Computed values

ordered NbSn<sub>1.5</sub>Ge<sub>0.5</sub> (space group Fdd2), +1.2% uniaxial strain along [001] by r2SCAN+D3(BJ) => computed VBM–CBM gap 0.00 eV
high-pressure clinoenstatite (magnesium metasilicate) by r²SCAN (remark: doubtful) => reciprocal of the direction-averaged inverse hole effective mass 2.627 m_e
iron digermanide (FeGe<sub>2</sub>) (space group I4/mcm) by r²SCAN => unit-cell parameter a 5.920 Å, c-axis lattice parameter 4.908 Å, mass per unit volume 7.766 g/cm^3, average nearest-neighbor distance ⟨d<sub>NN</sub>⟩ 2.521 Å, distance from iron to the closest atom in its first coordination shell 2.454 Å, longest Fe–neighbour distance in the first coordination sphere 2.554 Å [expt.: a = 5.909, c = 4.955 Å (CuAl2 type, neutron diffraction), density = 7.7 g/cm³ (tetragonal)]
carbon diselenide (CSe<sub>2</sub>) (space group P4<sub>2</sub>/mnm), at 1 GPa by r2SCAN+D3(BJ) => atomic volume 27.1 Å³/atom